Computed values

## ScTi2Ru3 (P4/mmm)
DFT (r2SCAN) results
imaginary dielectric function ε2 (interband only) at 3 eV: 29
imaginary dielectric function ε2 (interband only) at 5 eV: 14

## SnMg5Sc6 (Cmmm, #65)
DFT (r2SCAN) results
net magnetization: 0.00 μB/atom

## BiSb (P2/m)
hybrid DFT (HSE06) results
calculated band gap with SOC: 0.00 eV

## PdCaSeO6 (P312, #149)
DFT (r2SCAN) results
basal-plane hole effective mass: 7.1 m_0
hole effective mass along the c axis: 3.5 m_0

## MnNa3Br6 (C2/c, #15)
r2SCAN+U+rVV10 shifted to the HSE06 gap results
n at 589 nm along the indicatrix axis 45° from the crystallographic c axis: 1.29
n (E ∥ b, λ = 589 nm): 1.62
index of refraction at 589 nm along a principal axis tilted 43° from a: 1.56

## C2H12Br4HgN6 (C2/c, #15)
r2SCAN+rVV10 results
calculated smallest valence-to-conduction band separation at the same k-point: 3.22 eV
calculated band gap with SOC: 3.14 eV

## Rh2Sr2Br (P63/mmc, #194)
r2SCAN+rVV10 results
plasma frequency: 2.17 eV
√⟨v_F²⟩: 3.23 ×10⁵ m/s
product of electrical resistivity ρ and carrier mean free path λ: 37.5 ×10⁻¹⁶ Ω m²
ωp,min: 0.36 eV
largest principal plasma frequency: 2.65 eV
resistivity–mean free path product along the best axis: 25.2 ×10⁻¹⁶ Ω m²

## LiBa5Nb4O15 (R-3m)
DFT (r2SCAN) results
ΔEf: -3.14 eV atom⁻¹